First-principles data

r2SCAN meta-GGA predicts that Au3ScO6 (C2/m) has an E_hull (compound itself excluded from the hull) of -19 meV/atom. TASK predicts that Cs2PdP2 (Cmcm) has a calculated electronic band gap of 1.5 eV. r2SCAN meta-GGA predicts that ZrTaC₂ (No. 166) has a mass density of 10.26 g/cm3, an E_hull (compound itself excluded from the hull) of -18 meV/atom, a crystal binding energy relative to isolated atoms of 8.12 eV/atom and a D(EF) of 0.27 per eV per atom. r2SCAN meta-GGA gives PbBi6O12 (P-1) a cell volume per atom of 16 Å³/atom. HSE06 hybrid DFT predicts that Cs(OF₂)(PF₆) (No. 2) has a calculated electronic band gap of 6.1 eV. r2SCAN meta-GGA gives CaScB3O7 (P21) a magnetic moment of 0.0 Bohr magnetons per atom. r²SCAN+D4 predicts that AlVO₄ (No. 152) has a magnetic moment of 0.0 Bohr magnetons per atom. r²SCAN+rVV10 predicts that the (101̄0) surface plane of ScIn₁₇N₁₈ (No. 160) has a surface formation energy of 1.6 J/m2.